| crystal | symmetry | case | theory | remark | result |
|---|---|---|---|---|---|
| Ir6Hf3ScY2 | Immm, #71 | - | MACE-MPA-0 (machine-learned potential) | doubtful: it relaxed to a cell whose proportions differ from the given one's by over 8% | bulk modulus 164 GPa |
| RaI3Br | P1, #1 | - | DFT-r2SCAN | - | formation energy -1.48 eV per atom |
| LaFe2Si | R-3m | - | PET-OMat-S (machine-learned potential) | - | volume 18.5 Å³ per atom |
| CaGe2P2 | C2/m, #12 | - | rev-vdW-DF2 | - | density of states within about 0.4 eV of the Fermi level 0.106 states/eV per atom |
| L13 CuPt3 | - | - | DFT-PBEsol | - | density of states within about 0.4 eV of the Fermi level 0.958 states/eV per atom |
| FeNb3Zr2 | R-3m, #166 | point defect Mo_Fe, on 1 of 4 sublattice sites | AM05 | doubtful: it includes the strain energy of another functional's geometry | substitution energy 0.20 eV |
| MoCu2Se4 | P-42m, #111 | nanosheet, 2L | optPBE-vdW | - | electron affinity 4.48 eV |
| GdBiO3 | Cm | - | DFT-PBEsol | - | lattice constant a 8.835 Å; lattice constant b 8.630 Å; lattice constant c 4.426 Å; density 8.153 g/cm³; mean distance to the nearest neighbour 2.155 Å; β of the conventional cell 90.17 ° |
| TaTiO4 | - | thin film exposing the (010) face, approximately 11 Å thick, indexed in the unit cell of the ordered structure | DFT-HSE06 | - | largest spin moment on one atom 0.721 μB |
| Ti3NSe(110) | Cmcm, #63 | 12.2 Å slab | DFT-r2SCAN | - | work function 3.57 eV |
| zinc-blende MgSe | F-43m | - | PET-OMat-S (machine-learned potential) | - | shear modulus (Hill average) 15.50 GPa; Young's modulus (Hill average) 41.74 GPa; elastic constant C11 57.58 GPa; elastic constant C12 39.16 GPa; elastic constant C44 21.98 GPa; Poisson's ratio (Hill average) 0.346 |
| kesterite ZnAg2GeSe4 | - | point defect Ga_Ge, on 1 of 5 sublattice sites | WC | - | theoretical gap between filled and empty levels 0.000 eV |